We ran ωB97M-V//ωB97X-D3(BJ) on the reactant complex of the gas-phase ligand exchange Ir(acac)(CO)2 + BH3 → IrH(CO)2 + BH2OC(CH3)(CHC(CH3)(O)) (singlet; acac: acetylacetonate) (remark: not checked against measurements) and found that its ΔH_298 with respect to the isolated reactants is -54.3 kJ/mol.

When the reactant complex of the gas-phase reaction MoO2Br2 + Si(CH3)(OSiH3)3 → MoO2(CH3)Br + SiBr(OSiH3)3 (singlet; second reactant: a molecular model of a methyl; surface modeled: a low-k organosilicate) is calculated with r2SCAN-D4//ωB97X-D3(BJ) (remark: not checked against measurements), the ΔH_298 with respect to the isolated reactants is -25.5 kJ/mol.